{"formula": "ScAlCO", "sg": "P6_3mc, hexagonal", "xc": "GGA-PBEsol", "remark": "without LO-TO splitting", "top zone-centre optical mode [1/cm]": 806}
{"formula": "Na2GeMoN4", "sg": "I-4, tetragonal", "xc": "M06", "calculated bandgap energy [eV]": 3.74}
{"formula": "HfV4W", "sg": "F-43m", "xc": "GGA-PBEsol", "DOS near E_F (about ±0.2 eV) [states/eV per atom]": 1.519, "G_H [GPa]": 34.05, "Young's modulus E in the Hill approximation [GPa]": 96.74, "single-crystal elastic constant C11 [GPa]": 249.4, "single-crystal elastic constant C12 [GPa]": 179.8, "single-crystal elastic constant C44 [GPa]": 33.56}
{"formula": "KSe (dipotassium diselenide)", "sg": "P6_3/mmc, hexagonal", "xc": "DD-RSH-CAM", "calculated bandgap energy [eV]": 3.08}
{"formula": "Cd6Zn2Se5Te3", "sg": "P3m1", "xc": "PET-OMat-S+D3(BJ) (machine-learned potential)", "bulk modulus B [GPa]": 47}
{"formula": "CaHfN2", "sg": "R-3m, rhombohedral", "xc": "HSE", "calculated bandgap energy [eV]": 1.46}
{"formula": "CoPdPt2N", "sg": "P4/mmm, tetragonal", "xc": "OFR2", "net magnetization [μ_B/atom]": 0.37}
{"formula": "Rh2Sn3Pb", "sg": "Fmm2, orthorhombic", "xc": "HSE", "Debye temperature (elastic) [K]": 263.9}
{"formula": "NaAlSiSe4", "sg": "I-4, tetragonal", "xc": "r²SCAN", "remark": "without LO-TO splitting", "top zone-centre optical mode [1/cm]": 422}
{"formula": "Ca2CoPtN", "sg": "P4/mmm, tetragonal", "xc": "GGA-PBEsol", "calculated bandgap energy [eV]": 0.00}
{"formula": "SrMgSn", "sg": "Pnma, orthorhombic", "xc": "GGA-PBEsol", "G_H [GPa]": 27.81, "Young's modulus E in the Hill approximation [GPa]": 67.60, "Poisson's ratio ν_H in the Hill approximation": 0.215, "isotropic aggregate V_P [km s⁻¹]": 4.155, "S-wave velocity of the polycrystalline material [km s⁻¹]": 2.502, "Debye temperature (elastic) [K]": 268.9}
{"formula": "CuAgGeS2Te", "sg": "Cm, monoclinic", "case": "+1.5% biaxial strain in the (010) plane", "xc": "PET-MAD-S 1.6 (machine-learned potential)", "cell volume per atom [Å^3/atom]": 23.4}
{"formula": "LiLaNI", "sg": "R3m", "case": "on the lattice of LiLaNBr", "xc": "GGA-PBEsol", "⟨d_NN⟩ [Å]": 2.152, "mean I-site bond distance (CN = 3) [Å]": 2.620}
{"formula": "Sc3GeTe2", "sg": "Immm", "xc": "N12", "ΔH_f [eV atom⁻¹]": -0.99}
{"formula": "NbPtGa", "sg": "F-43m, cubic", "xc": "B1WC", "calculated lowest direct bandgap [eV]": 1.246}
{"formula": "ZnSnTeO6", "sg": "P312, trigonal", "xc": "DD-r²SCANH", "calculated bandgap energy [eV]": 4.45}
{"formula": "MgLaNi2Zn2", "sg": "P-3m1, trigonal", "xc": "HSE", "cell volume per atom [Å^3/atom]": 17.9}
{"formula": "ordered PtS1.5Te0.5", "sg": "P3m1, trigonal", "case": "+3% biaxial strain in the (0001) plane, other dimensions held", "xc": "DFT-LDA", "DOS near E_F (about ±0.2 eV) [states/eV per atom]": 0.203}
{"formula": "cubic antiperovskite Ca3GeO", "sg": "Pm-3m, cubic", "xc": "MACE-MPA-0 (machine-learned potential)", "lowest zone-center optical phonon frequency (negative if imaginary) [1/cm]": 104.8}
{"formula": "BaAuZn3", "sg": "I4mm, tetragonal", "xc": "HSE", "remark": "doubtful: it relaxed to a cell whose proportions differ from the given one's by over 8%", "DOS near E_F (about ±0.2 eV) [states/eV per atom]": 0.476}
{"formula": "SrCr2C2", "sg": "I4/mmm, tetragonal", "case": "-1% biaxial strain in the (001) plane", "xc": "GGA-PBEsol", "remark": "without LO-TO splitting", "top zone-centre optical mode [1/cm]": 620}
{"formula": "wurtzite InSb", "sg": "P63mc", "case": "-1.5% biaxial strain in the (0001) plane", "lab value": "unstrained InSb (ZnS type, F-43m): band gap = 0.17 eV (298 K)", "xc": "GGA-PBEsol", "calculated bandgap energy [eV]": 0.00}
{"formula": "cubic MnZrF6", "sg": "Fm-3m", "case": "-0.5% biaxial strain in the (001) plane", "xc": "r²SCAN", "largest single-site spin moment (m_max) [μB]": 4.429, "strain energy [meV per atom]": 0.544, "average in-plane stress (σ_xx + σ_yy)/2 (tensile > 0) [GPa]": -1.016}
{"formula": "Nb4N2PAs", "sg": "P-6m2, hexagonal", "xc": "GGA-PBEsol", "cell volume per atom [Å^3/atom]": 13.5}
{"formula": "ordered Hf0.5Zr0.5GeAs", "sg": "P4mm, tetragonal", "xc": "HSE12s", "remark": "doubtful", "DOS near E_F (about ±0.2 eV) [states/eV per atom]": 0.289}
{"formula": "Ag2CdSnTe4", "sg": "I-42m, tetragonal", "xc": "HSE", "calculated bandgap energy [eV]": 0.61}
{"formula": "alpha-bismuth sesquioxide", "case": "at 15 GPa", "lab value": "Bi2O3 (α, monoclinic, P21/c) at ambient pressure: band gap = 2.8 eV", "xc": "SCAN", "calculated bandgap energy [eV]": 2.18}
{"formula": "AuBiS2", "sg": "R-3m, rhombohedral", "xc": "r²SCAN", "cell volume per atom [Å^3/atom]": 28.6}
{"formula": "HOF", "sg": "P2_12_12_1, orthorhombic", "case": "at 3 GPa", "xc": "rVV10", "remark": "without LO-TO splitting", "top zone-centre optical mode [1/cm]": 3224}
{"formula": "AgMnO2", "sg": "C2/m", "case": "-1% biaxial strain in the (100) plane", "xc": "PET-OMat-S (machine-learned potential)", "remark": "not the ground state; without LO-TO splitting", "top zone-centre optical mode [1/cm]": 603}
{"formula": "PdCu2Ga", "sg": "P4/mmm, tetragonal", "xc": "GGA-PBEsol", "remark": "doubtful: differences from other cells or methods may come from unequal k-meshes, smearings or other settings; without LO-TO splitting", "top zone-centre optical mode [1/cm]": 236}
{"formula": "Mg2LaCu", "sg": "F-43m, cubic", "xc": "vdW-DF2", "remark": "doubtful: it includes the strain energy of another functional's geometry", "ΔH_f [eV atom⁻¹]": -0.12}